* otherwise clean InN(10-10), reaction In(CH3)3(g) + NH2* → NH(In(CH3)2)* + CH4(g) (exchange with a surface group; the two bonds swap partners) at a surface In atom, a neighbouring N bears H, 1.61 nm² cell: r2SCAN+rVV10 (remark: other bonds change too; the surface rearranged as it relaxed) d(In–N) at the TS (bond formed) 3.28 Å, d(C–H) at the TS (bond formed) 1.35 Å, R(In-C) in the transition-state geometry, bond broken 2.51 Å, R(N-H) in the transition-state geometry, bond broken 1.42 Å, lower bound on the magnitude of the imaginary frequency at the transition state 1277 cm⁻¹